Calculated properties

Within PBE0@PBE, Mg3Cd3SeTe5 in P3m1 (+2.4% biaxial strain in the (10-10) plane) is found to have a computed bandgap of 1.91 eV. Within PBEsol, monoclinic Tl2Ga2SbBi3 in Pm, No. 6 (-3.6% biaxial strain parallel to (001)) is found to have a computed bandgap of 0.00 eV. Within rSCAN, monoclinic ordered TiSi0.75Ge0.25 in P2/m, No. 10 is found to have a computed bandgap of 0.00 eV. Within HSEsol, monoclinic NaAlSi2O6 in C2/c, No. 15 (lattice fixed to that of NaScSi2O6) is found to have a computed bandgap of 6.15 eV.